bare c-TaN(100) (distorted), inhibitor layer of aniline (bound by aniline → C6H6N* + ½ H2), 1.54 nm² cell, 0.6 molecules per nm² by r2SCAN+rVV10 (remark: its electronic state is in doubt) -> fraction of the surface covered by the molecules' van der Waals spheres 0.17, diameter of the widest opening 10.7 Å, mean height of the molecules' top atoms above the surface 5.5 Å